Simulation summary

the B_Si–H complex near the interface between SiO2 and the polar faces of 4H-SiC (3.7 Å from the SiO2/4H-SiC(0001) Si-face interface (interface 1), on the 4H-SiC side) was studied in r2SCAN (remark: one site in one model; not checked against measurements), where its energy to release H into an interstitial site 7.0 Å into 4H-SiC, Fermi level at the 4H-SiC valence-band maximum equals 2.60 eV, its energy gained by moving H from an interstitial site 7.0 Å into 4H-SiC to the bound site, EF at the gap centre of 4H-SiC equals 2.69 eV and its binding energy (bound if positive) versus interstitial H at a depth of 7.0 Å in 4H-SiC, Fermi energy at the CBM of 4H-SiC equals 0.28 eV.